With r2SCAN+D3(BJ), we obtain for WMoS4 (P-6m2) (-2% uniaxial strain along [11-20]) a lowest Γ-point phonon frequency excluding acoustic modes (imaginary reported as negative) of 29.16 cm⁻¹.
With PET-OMat-S (machine-learned potential), we obtain for SnSiSe4 (I-4) a lowest Γ-point phonon frequency excluding acoustic modes (imaginary reported as negative) of 48.29 cm⁻¹, a mean phonon thermal conductivity κ_ph at a temperature of 300 K of 1.863 W m-1 K-1, a lattice thermal conductivity perpendicular to the c axis at 300 K of 1.818 W m-1 K-1, a κ_L,c(300 K) of 1.952 W m-1 K-1 and a κ_l,avg (300 K, no isotope scattering) of 1.893 W m-1 K-1.